1. Janus SnSSe in P3m1, sheet, 2 layers: HSE06@PBE (remark: doubtful) electron affinity χ 4.87 eV